compound; case; functional; remark; O 1s core ionization energy (relative to the vacuum level of the surface with no adsorbate, calibrated using one experimental peak) [eV]; XPS chemical shift of O 1s from the substrate component [eV]; ΔBE_initial(O 1s) vs. substrate peak [eV]; final-state (screening) contribution to the O 1s binding energy shift from the substrate line [eV]
surface-fluorinated monoclinic HfO2(001) bearing 7.6 bridging fluorine atoms per square nanometer; "O atom (bonded to H and C, and to Hf of the surface; donating an H bond to O) of intact adsorbed EtOH, areal coverage of 0.95 per square nanometer"; r2SCAN ΔSCF on r2SCAN+rVV10 geometries; "its lab check passed, but had no case like this; one of several forms of this termination; the surface is metastable, as it has a lower form"; 539.13; 2.69; 1.24; 1.45
α-cristobalite SiO2(101) with 4.9 single silanols per nm²; "surface O atom (bonded to H and Si, and to Ru of the adsorbate; 0.1 Å above the adsorbate-free surface's top heavy atom) beside the adsorbed product of the step O-Ru(EtCp)* + H2O + H2O → O-Ru(OH)* + EtCpH + H2O (earlier: Ru(EtCp)(dmpd) binds at O-H and loses dmpd as Hdmpd; dmpd = 2,4-dimethylpentadienyl), coverage 0.61 per nm²"; r2SCAN ΔSCF on r2SCAN+rVV10 geometries; "its lab check passed, but had no case like this; the product may have lower forms"; 539.22; 1.25; 0.98; 0.27